When intermetallic Mg2Ga2Al3 in C2/m, no. 12 is calculated with r²SCAN, the Ga 4s PDOS at EF (states/eV/Ga atom) is 0.042, the Ga 4p PDOS at EF (states/eV/Ga atom) is 0.27 and the Al 3p PDOS at EF (states/eV/Al atom) is 0.25.
We ran r²SCAN on intermetallic Cu8ZnIn3 in R3m, no. 160 and found that its Cu 3d PDOS at EF (states/eV/Cu atom) is 0.11, its Zn 3d PDOS at EF (states/eV/Zn atom) is 0.008, its In 5s PDOS at EF (states/eV/In atom) is 0.069 and its In 5p PDOS at EF (states/eV/In atom) is 0.50.
We ran r²SCAN on Ba3Ga3Si2 in Cmcm and found that its Ba 5d PDOS at EF (states/eV/Ba atom) is 0.38, its Ga 4s PDOS at EF (states/eV/Ga atom) is 0.024, its Ga 4p PDOS at EF (states/eV/Ga atom) is 0.25 and its Si 3p PDOS at EF (states/eV/Si atom) is 0.12.
When Y2Au4Al3 in Cmce is calculated with r²SCAN, the Y 4d PDOS at EF (states/eV/Y atom) is 0.65, the Au 5d PDOS at EF (states/eV/Au atom) is 0.079 and the Al 3p PDOS at EF (states/eV/Al atom) is 0.30.
We ran r²SCAN on Y4ScS5 (yttrium scandium sulfide) in I4/mmm, no. 139 and found that its Y 4d PDOS at EF (states/eV/Y atom) is 0.71, its Sc 3d PDOS at EF (states/eV/Sc atom) is 1.19 and its S 3p PDOS at EF (states/eV/S atom) is 0.076.
We ran r²SCAN on intermetallic Sc2Pd2Ga3Al in Cm, no. 8 and found that its Sc 3d PDOS at EF (states/eV/Sc atom) is 0.77, its Pd 4d PDOS at EF (states/eV/Pd atom) is 0.15, its Ga 4s PDOS at EF (states/eV/Ga atom) is 0.024, its Ga 4p PDOS at EF (states/eV/Ga atom) is 0.26 and its Al 3p PDOS at EF (states/eV/Al atom) is 0.25.
We ran r²SCAN on Sc2Cu7 in R-3m and found that its Sc 3d PDOS at EF (states/eV/Sc atom) is 1.33 and its Cu 3d PDOS at EF (states/eV/Cu atom) is 0.16.
We ran r²SCAN on MnFeIrSi (manganese iron iridium silicide) in F-43m, no. 216 and found that its Mn 3d PDOS at EF (states/eV/Mn atom) is 0.38, its Fe 3d PDOS at EF (states/eV/Fe atom) is 0.70, its Ir 5d PDOS at EF (states/eV/Ir atom) is 0.31 and its Si 3p PDOS at EF (states/eV/Si atom) is 0.14.